Calculated properties

formula & theory & remark & log10 of the forward rate constant in s⁻¹ at 200 °C & log10 of the forward rate constant in s⁻¹ at 300 °C & log10 of the forward rate constant in s⁻¹ at 400 °C & log10 of the backward rate constant in site⁻¹ s⁻¹ at 300 °C and unit coverages \\
\hline
scission of surface-bound Ru(C$_{2}$H$_{5}$)(CO) into surface-bound Ru(C$_{2}$H$_{5}$) and CO on Ru(0001) & harmonic transition-state theory on rev-vdW-DF2 & this method missed its lab check on barriers & 10.2 & 10.7 & 11.1 & 9.3 \\